DFT results

compound & symmetry & system & theory & computed band gap [eV] \\
\hline
Al$_8$NP$_7$ & P$\bar{4}$m2 & at 6 GPa & TPSSh & 1.4 \\